Computed values

SiO2 (P41212, no. 92) (low cristobalite, [110] uniaxial tensile loading, transverse and shear stresses relaxed) was studied in DFT-r2SCAN (remark: past the first instability in r2SCAN), where its true tensile stress at 7.5% strain equals 4.61 GPa, its true tensile stress at 10% strain equals 6.21 GPa, its true tensile stress at 12.5% strain equals 7.92 GPa, its true tensile stress at 13.1% strain equals 8.20 GPa, its true tensile stress at 13.8% strain equals 8.54 GPa and its true tensile stress at 14.4% strain equals 9.16 GPa.
the gas-phase ligand exchange Ti(CH3)2Cp2 + SiH3N(CH3)2 → Ti(N(CH3)2)(CH3)Cp2 + SiH3CH3 was studied in transition-state theory with Eckart tunneling on PW6B95-D3(BJ)//ωB97X-D3(BJ) (remark: not checked against measurements), where its log10(k_∞/cm³ molecule⁻¹ s⁻¹) at 100 °C equals -37.8, its log10(k_∞/cm³ molecule⁻¹ s⁻¹) at 200 °C equals -33.7, its log10(k_∞/cm³ molecule⁻¹ s⁻¹) at 300 °C equals -30.9 and its log10(k_∞/cm³ molecule⁻¹ s⁻¹) at 400 °C equals -29.0.
Within harmonic transition-state theory on optB88-vdW//rev-vdW-DF2, the reaction SiIN(CH3)2* → SiN(CH3)2* + I* on Mo/Si-terminated tetragonal MoSi2(110) (remark: the same calculation in rev-vdW-DF2 missed its lab check on barriers; the saddle has no imaginary mode on a rigid slab) is found to have a common logarithm of the rate constant of the back reaction in s⁻¹ per site, at 300 °C and unit coverages of 12.3.
Within r²SCAN on HSE06 geometries, an Os_Al center in w-AlN (charge -2, spin 3/2, about C3v symmetry, nucleus: Al with 4 N at 1.83 to 1.91 Å, 3.36 Å from the atom with the most spin, mean of 3 alike) (remark: the isotropic part lacks core polarization) is found to have an a_iso(²⁷Al) of 5.74 MHz and a ²⁷Al anisotropic hyperfine constant b (A∥ = a + 2b) of 0.49 MHz.
Within DD-PBE0 on HSE06 geometries, the Be_Si–F_i complex in 4H-SiC (4H polytype, charge 0, spin 1/2, on the hexagonal site of Si, about Cs symmetry, nucleus: Be with 1 F at 1.52 Å and 2 C at 1.71 Å, part of the defect, 2.46 Å from the atom with the most spin) is found to have an isotropic part of the beryllium-9 hyperfine coupling tensor of 1.26 MHz, an axial component b of the beryllium-9 hyperfine tensor (A∥ = A_iso + 2b) of -1.10 MHz, a quadrupole interaction constant eQV_zz/h for ⁹Be of -2.34 MHz and an atomic spin population (Voronoi partitioning) of 0.036 electrons.
Within optB88-vdW//rev-vdW-DF2, the elementary step RhH(CO)4* → Rh(CO)4* + H* on O-covered Rh(111) with 7.9 preadsorbed O atoms per nm² (in-plane cell area 1.01 nm²) (remark: the same calculation in rev-vdW-DF2 missed its lab check on clean surfaces' barriers; a ligand is bound by another atom than usual; the layer rearranges into a higher form than its reference, and a lower one may exist; an adsorbed state may be short-lived; it may split as it lands; the search may have missed a lower arrangement of the layer; the saddle is mainly another motion than the bond's breaking) is found to have a forward activation barrier from the adsorbed reactant of 0.12 eV.
The reaction NH3(g) → NH2* + H* (dissociative adsorption; NH2 goes to the Ga atom and H to the N atom) at two bonded surface atoms (bare Ga and bare N) on GaN (10-10) (clean surface, in-plane strain −1.5%) (A = 1.28 nm² per surface cell) was studied in HSE06-D3(BJ)//r²SCAN+rVV10 (remark: not checked against measurements), where its reactant adsorption energy (negative if bound) equals -1.70 eV and its energy of reaction from isolated reactants to product, at the best site identified equals -2.19 eV.
substitutional Ga on an As site near the Al2O3/GaAs(001) interface with As-terminated GaAs (3.4 Å into the GaAs from interface 2, the lower As-terminated (001) face of GaAs against Al2O3, at a site bonded to 4 Ga) was studied in DFT-r2SCAN (remark: one site in one model; not converged with the cell's size; the same calculation in HSE06 missed its lab check), where its U_eff = E(q+1) + E(q−1) − 2E(q) at q = -1 equals 0.34 eV.
An O atom (bonded to 4 Zn; 3.98 Å from the defect) at an O vacancy holding one H (charge +1; as H on metal; the missing O was bonded to 1 Ga and 2 Zn; nearest metals Zn at 1.8 Å, Ga at 1.8 Å, Ga at 2.8 Å, Zn at 2.9 Å and Zn at 3.4 Å) in amorphous In-Ga-Zn oxide (In:Ga:Zn = 1:3:6) was studied in LAK on r²SCAN geometries (remark: such values missed their lab check; a learned potential made the glass), where its C_Q(¹⁷O) equals 2.80 MHz.
Within PBEsol ΔSCF on r²SCAN+rVV10 geometries, a surface Cu atom (bonded to O, and to Cl of the adsorbate; 0.8 Å below the adsorbate-free surface's top heavy atom; one of 2 alike) beside reacted Si2Cl6 (split into Cl4Si2 (on Cu and O) and 2 × Cl (on Cu)) on bare Cu2O(111) (coverage 0.81 per nm²) (remark: its lab check passed, but had no case like this; another termination may be more stable; the surface is metastable, as it has a lower form; its calibration, in a metal, may not carry over; other products may be lower; less sure for a transition metal in a compound) is found to have a BE(Cu 2p3/2) relative to E_vac of the surface prior to adsorption (single-line experimental calibration) of 937.50 eV.
The La_Zr–N_O complex in ZrSiO4 (I41/amd, no. 141) (ground-state configuration in each charge state) was studied in DFT-HSE06 (remark: the pair may not be bound; not checked against measurements), where its lowest eigenvalue of the elastic dipole tensor in charge state -2, with the Fermi level at the VBM (positive for lattice expansion) equals 28.8 eV, its intermediate principal component of the defect elastic dipole in charge state -2, Fermi energy at the valence-band maximum, positive for a defect that expands the host equals 28.9 eV and its largest eigenvalue of the defect force-dipole tensor at charge -2, with the Fermi level at the valence band edge (positive when the defect expands the lattice) equals 35.2 eV.
A Ga atom (with a share of the trapped electrons; neighbours O at 1.85, 1.92 and 2.05 Å; nearest metal Zn at 2.43 Å; 1.71 Å from the defect) at an O vacancy (charge 0; the missing O was bonded to 2 Ga and 1 Zn; nearest metals Ga at 1.7 Å, Zn at 1.7 Å, Ga at 2.4 Å, Ga at 3.2 Å and Ga at 3.5 Å) in amorphous Ga-Zn oxide (Ga:Zn = 2:1) was studied in HSE06 on r²SCAN geometries (remark: such values missed their lab check; a learned potential made the glass), where its ⁷¹Ga quadrupolar coupling constant C_Q equals 31.0 MHz and its electric field gradient asymmetry parameter equals 0.74.